Computed values

crystal & case & method & remark & Gibbs free energy of activation ΔG‡ at 25 °C for the greatest climb from the reactants or any previously reached minimum [kJ mol⁻¹] & per-bond log10 TST rate (rate in s⁻¹) for 1 M etchant at T = 25 °C \\
\hline
the aqueous cleavage of the Si-O bond of SiF3-OSiH3 (a cluster model of SiO2) by H2PO4⁻ & 3 further explicit waters, etchant at 1 mol/L, associative path & r2SCAN-D4/SMD//B3LYP-D4 & this method missed its lab check & 29.8 & 7.6 \\